First-principles data

Q: What does PET-OMat-S (machine-learned potential) give for La5As4Bi (space group R-3m) (remark: without LO-TO splitting)?
A: The highest zone-center phonon is 171 cm⁻¹.

Q: What does GGA-PBEsol give for a neutral Co-on-Sc antisite defect in ScCo4Au (space group F-43m) (24-atom cell, chemical potentials of the pure elements)?
A: The formation energy is 2.84 eV.

Q: What does optPBE-vdW give for the Sr3Au2Ge2(001) surface (space group C2/m) (film thickness 7.2 Å) (remark: doubtful: it includes the strain energy of another functional's geometry)?
A: The surface energy is 0.83 J/m².

Task: estimate the MACE-MPA-0 (machine-learned potential) result for Sc2Pt2Ga (space group Immm) (remark: without LO-TO splitting).
Answer: highest zone-center phonon 237 cm⁻¹

Task: estimate the rev-vdW-DF2 result for Ge4Ga4Bi4Se3S (space group P3m1).
Answer: formation energy -0.17 eV per atom

Q: What does LDA give for In substituting for Ti in Ti2SnS6 (space group P-31m) (on 1 of 6 sublattice sites)?
A: The density of states within about 0.4 eV of the Fermi level is 0.343 states/eV per atom.

Task: estimate the TM result for the Li5CuO4(100) surface (space group C2/m) (film thickness 4.5 Å) (remark: doubtful: it includes the strain energy of another functional's geometry).
Answer: surface energy 1.74 J/m²

Task: estimate the r²SCAN result for YScGa (space group P4/nmm).
Answer: density of states within about 0.4 eV of the Fermi level 1.070 states/eV per atom

Task: estimate the GGA-PBEsol result for TaCu2Al (space group P4mm).
Answer: density of states within about 0.4 eV of the Fermi level 0.380 states/eV per atom

Task: estimate the HSE result for Ag2In2STeSe2 (space group C2).
Answer: elastic Debye temperature 183.9 K

Q: What does optB88-vdW give for Ag substituting for W in beta-WP2 (Ag doping level: 25%) (remark: doubtful: the average over energy may be far from the value at the Fermi level itself, and can even change the other way)?
A: The density of states within about 0.4 eV of the Fermi level is 0.281 states/eV per atom.

Task: estimate the HSE03 result for La6AgGa (space group C2/m).
Answer: density of states within about 0.4 eV of the Fermi level 1.125 states/eV per atom

Q: What does HSE give for the ScPtAgZn(110) surface (space group F-43m) (film thickness 11.3 Å)?
A: The theoretical band gap is 0.00 eV.

Task: estimate the HSE result for neutral interstitial O in KTaN2 (space group I-42d) (32-atom cell, chemical potentials of the pure elements) (remark: doubtful: it includes the strain energy of another functional's geometry).
Answer: formation energy -0.48 eV

Q: What does r2SCAN-L give for S substituting for O in Ni2InO4 (space group I41/amd) (on 1 of 16 sublattice sites) (remark: doubtful: it includes the strain energy of another functional's geometry)?
A: The substitution energy is 2.09 eV.

Task: estimate the optB86b-vdW result for Ca substituting for Mg in MgYSn2 (space group P4/mmm) (1 in 8) (remark: doubtful: it includes the strain energy of another functional's geometry).
Answer: substitution energy -0.41 eV

Q: What does GGA-PBEsol give for Cu substituting for Pd in MgScPd4Ga2 (space group P4/mmm) (on 1 of 16 sublattice sites)?
A: The density of states within about 0.4 eV of the Fermi level is 0.446 states/eV per atom.

Q: What does r²SCAN give for Bi substituting for Se in zinc blende BeSe (on 1 of 27 sublattice sites)?
A: The substitution energy is 4.41 eV.

Task: estimate the GGA-PBEsol result for a slab cut parallel to the (110) plane of Ti6C5 (thickness ~9 Å, Hf replacing the outermost Ti atoms).
Answer: density of states within about 0.2 eV of the Fermi level 0.434 states/eV per atom

Task: estimate the HSE result for a neutral Sc vacancy (site 2 of 2) in YScO3 (space group R3) (30-atom cell).
Answer: mean outward shift of the defect site's first shell of neighbours 0.327 Å and largest shift of a host atom 0.404 Å

Task: estimate the r²SCAN result for a slab cut parallel to the (100) plane of Pt4Ni4Ga (roughly 8 angstroms thick, using the ordered phase's crystallographic axes, outermost nickel atoms replaced by gold).
Answer: work function 5.11 eV

Task: estimate the r²SCAN result for the (0001) surface of GdCd3 (space group P63/mmc) (7.4 Å film) (remark: doubtful: it includes the strain energy of another functional's geometry).
Answer: surface energy 0.86 J/m²

Q: What does r²SCAN give for an ultrathin sheet of Pt2SSe2Te (space group P21) (4-layer slab)?
A: The theoretical band gap is 0.41 eV.

Task: estimate the r²SCAN result for FrLiHgSe2 (space group I-4m2).
Answer: electron effective mass 0.15 electron masses